DFT results

* cubic MgNi2Al (space group Fm-3m), neutral Al on the Mg site, 32-atom cell: LDA density of states within about 0.4 eV of the Fermi level 0.534 states/eV per atom